First-principles data

ordered Rb1.5Na0.5RuO4 in P-3m1, Rb_i⁰ defect, 28-atom simulation cell by DFT (PBEsol) -> theoretical maximum bandgap in the neighbourhood of the Fermi energy 0.236 eV, theoretical highest occupied to lowest unoccupied eigenvalue gap 0.000 eV
Cu2RuNi2Ir in C2/m by DFT (PBEsol) -> mean interatomic distance between nickel and its 12 nearest neighbouring atoms 2.559 Å, mean interatomic distance between ruthenium and its 12 nearest neighbouring atoms 2.569 Å
Ga4Ru5Mn in P4/mmm by WC (remark: doubtful: it includes the strain energy of another functional's geometry) -> formation energy from the elements -0.2 eV atom⁻¹
Al5Ni4Ti(1 1 0) surface in P4/mmm, 8.0 Å thin film by HSE12s (remark: doubtful: it includes the strain energy of another functional's geometry) -> γ_surf 1.8 J/m²
CaIr4Zn8 in I4/mmm, neutral Zn vacancy (next to 4 Ir and 6 Zn), 26-atom cell by r2SCAN meta-GGA -> mean density of states in a window of roughly ±0.4 eV centred on E_F 0.393 states/eV per atom
Cd4AsSe2I in I-42m, V_I⁰ defect, 32-atom simulation cell by DFT-LDA (remark: doubtful) -> total spin moment m_s of the cell 0.000 Bohr magnetons, maximum atom-resolved spin moment 0.000 Bohr magnetons
Sr2GeSe4 in Ama2, Cl substituting for Se (3-fold site), 1 in 16 by r2SCAN meta-GGA -> total spin moment m_s of the cell 1 Bohr magnetons, maximum atom-resolved spin moment 0.244 Bohr magnetons
Pd2SrSi2(1 0 0) surface in I4/mmm, 4.3 Å thin film by AM05 -> work function 3.2 eV
ZnBe3Te4 in P-43m by WC -> volume 24 A^3/atom
delta′-NbN in P6_3/mmc, Se_N defect, site fraction 1/18 by HSE06 hybrid DFT -> mean density of states in a window of roughly ±0.4 eV centred on E_F 0.137 states/eV per atom
CoY3 in Pnma by DFT (PBEsol) -> formation energy from the elements -0.1 eV atom⁻¹
cubic perovskite FeSrO3, Ba_Sr defect, site fraction 1/7 by r2SCAN+rVV10 (remark: doubtful: it includes the strain energy of another functional's geometry) -> substitution energy 0.5 eV
Cr2FeS4(0 1 0) surface in C2/m, 6.2 Å thin film by r2SCAN meta-GGA -> mean density of states in a window of roughly ±0.2 eV centred on E_F 0.321 states/eV per atom, spin polarization near the Fermi level 21.85 %, maximum atom-resolved spin moment 2.900 Bohr magnetons
tetragonal MoBaO4, Au_Mo defect, site fraction 1/4 by DFT (PBEsol) -> total spin moment m_s of the cell 3 Bohr magnetons, maximum atom-resolved spin moment 0.575 Bohr magnetons
Cr2AgS4 in C2/m, (001) surface, 15.8 Å film by DFT-LDA -> work function 5.2 eV
MnSb2 in Pa-3, (111) surface, 11.2 Å film by vdW-DF-cx -> mean density of states in a window of roughly ±0.4 eV centred on E_F 0.678 states/eV per atom, spin polarization near the Fermi level -29.67 %, maximum atom-resolved spin moment 3.262 Bohr magnetons
CuAuYMg in F-43m by SevenNet-0 (machine-learned potential) (remark: without LO-TO splitting) -> maximum zone-center phonon frequency (no LO-TO splitting) 199 cm^-1
BiSnAg4 in F-43m, H_i⁰ defect, 24-atom cell, μ_i = μ_i(pure element) by mBEEF (remark: doubtful: it includes the strain energy of another functional's geometry) -> energy of formation 0.5 eV
PuO in R-3m, neutral O vacancy, 28-atom cell by r2SCAN meta-GGA -> total spin moment m_s of the cell 0.003 Bohr magnetons, maximum atom-resolved spin moment 4.593 Bohr magnetons
TaRuCo in P63/mmc by HSE06 hybrid DFT -> mean density of states in a window of roughly ±0.2 eV centred on E_F 0.403 states/eV per atom
GdNaSe2 in R-3m, S_Se defect, with 7.14% sulfur by PBE0-1/3 -> total spin moment m_s of the cell 49 Bohr magnetons, maximum atom-resolved spin moment 7.036 Bohr magnetons
MnAu2Zn in Fm-3m, (110) surface, 6.6 Å film by optPBE-vdW -> theoretical bandgap energy 0.0 eV
ZrRu2SiGe in I4mm by HSE06 hybrid DFT -> isotropic aggregate V_P 6.144 km/s, transverse elastic wave velocity in the polycrystal 3.204 km/s, Debye temperature derived from elastic moduli 424.9 K
Cd2Ge2PBiAs2 in C2 by DFT (PBEsol) -> formation energy from the elements 0.0 eV atom⁻¹
CaPd2GaGe in P4/nmm, neutral Ga interstitial, 30-atom cell, from the pure elements by r2SCAN meta-GGA -> energy of formation 1.6 eV
MnInCu2Se4 in I-42m, Ni_Mn defect, site fraction 1/4 by MACE-MPA-0 (machine-learned potential) -> substitution energy 0.9 eV
RuHf2Si2 in C2/m, Co_Ru defect, site fraction 1/6 by optB86b-vdW -> mean density of states in a window of roughly ±0.4 eV centred on E_F 0.513 states/eV per atom
Ti2Pd3Ag in P4/mmm, (110) surface, 8.0 Å film by HSE06 hybrid DFT -> work function 4.2 eV
B5N4P in Imm2, Si substituting for N (site 2 of 2), 1 in 20 by r2SCAN meta-GGA -> theoretical maximum bandgap in the neighbourhood of the Fermi energy 0.788 eV, theoretical highest occupied to lowest unoccupied eigenvalue gap 0.000 eV
Cu3Ba3Si2 in R-3m, Cu_Si⁰ defect, 32-atom cell, μ_i = μ_i(pure element) by r2SCAN meta-GGA -> energy of formation 1.8 eV
beta-Y2Si2O7 in C2/m, Ag_Y defect, with 16.7% silver by HSE06 hybrid DFT -> length of lattice vector a 6.815 Å, unit cell dimension b 8.935 Å, c 4.733 Å, average distance from the dopant site to its 6 nearest neighbors 2.198 Å, relative variation of the volume per atom -1.420 %
NiZrSi(0 0 1) surface in I4/mmm, 6.5 Å thin film by vdW-DF-C09 -> work function 2.5 eV